r2SCAN run on Co2NiAg in No. 99, (110) slab, 7.3 Å film (remark: doubtful: it includes the strain energy of another functional's geometry) finished: E_surf = 1.72 J m⁻²